Computed values

## beta-ZrSi [Cmcm]
HSE06 results
lowest optical phonon at the zone centre (negative if imaginary): 161.4 cm⁻¹